First-principles data

- Mg$_2$La$_8$In(0 0 1) surface (space group C2/m), 15.2 Å film: SOGGA work function 3.00 eV